Simulation summary

According to r2SCAN+rVV10, YUS4 [C2/m] has an average Bader volume per Y atom of 14.6 Å^3, an average Bader volume per U atom of 18.4 Å^3 and an average Bader volume per S atom of 31.2 Å^3.
At the r2SCAN level, orthorhombic Tl11Cd2Rb5 [#38] shows a dNN(Cd–Cd) of 2.84 Å, a dNN(Tl–Tl) of 3.13 Å, a dNN(Cd–Tl) of 3.24 Å and a dNN(Rb–Tl) of 3.71 Å.